r2SCAN run on Ag₂AlLa₈ (No. 12) finished: absorption of a small sphere in water (400 to 700 nm) = 18 μm²/μm³, absorption of a small sphere in water (700 to 1350 nm) = 4.0 μm²/μm³